Calculated properties

formula	space group	system	theory	remark	result	experiment
MgCdHg4S6	#8	-	r2SCAN	-	mean electron effective mass 0.10 m_e	-
ordered Cd0.5Zn0.5Se	#160	-	r2SCAN	-	lattice constant a 4.157 Å; lattice constant c 41.25 Å; density 5.418 g/cm³; mean distance to the nearest neighbour 2.519 Å; shortest distance between two atoms 2.442 Å	-
RhPt2	#141	-	LDA	-	density of states within about 0.4 eV of the Fermi level 1.622 states/eV per atom	-
elemental iron (Fe)	#225	(111) facet, film 9.8 angstroms in thickness	r2SCAN	doubtful	surface energy 2.44 J/m2	Fe (Im-3m): mean surface energy 2 J/m² (rounded value)
In4GeS3	#59	(100) facet, film 8.3 angstroms in thickness	HISS	doubtful: this k-mesh is coarse for a metal	work function 3.94 eV	-
AlB2-type zirconium boride	-	niobium-for-zirconium substitution (NbZr), site fraction 1/8	PBEsol	-	density of states within about 0.4 eV of the Fermi level 0.147 states/eV per atom	-
La2CoNiO6	#148	(11-20) facet, film 8.1 angstroms in thickness	r2SCAN	-	density of states within about 0.2 eV of the Fermi level 0.195 states/eV per atom; largest spin moment on one atom 2.345 μB	-
YInSnBr6	P312	(11-20) surface, 14.8 Å film	PBEsol	-	calculated band gap 2.74 eV	-
ordered Ti5Ta0.5Nb0.5	#12	-	TPSS	-	calculated band gap 0.00 eV	-
CaPtPdGa5	#44	(010) facet, film 11.0 angstroms in thickness	PBEsol	-	surface energy 1.11 J/m2	-
CrIr2Rh	#119	(100) facet, film 3.8 angstroms in thickness	r²SCAN+rVV10	doubtful: it includes the strain energy of another functional's geometry	surface energy 2.98 J/m2	-
MgCd2Cl6	C2/m	-	rVV10	-	volume 24.4 Å³/atom	-
ordered ZrS1.75Se0.25	#8	-	TASK	doubtful	hole mass (harmonic mean over directions) 0.938 m_e	-
Pt5Ge	#12	(110) facet, film 4.5 angstroms in thickness	PBEsol	-	density of states within about 0.2 eV of the Fermi level 1.158 states/eV per atom	-
Fr3K2AgSb2	#166	-	HSE06	-	calculated band gap 1.23 eV	-
W2Ru5Co	#38	neutral cobalt-site vacancy (VCo), 32 atoms per supercell	r2SCAN	-	density of states within about 0.4 eV of the Fermi level 0.853 states/eV per atom	-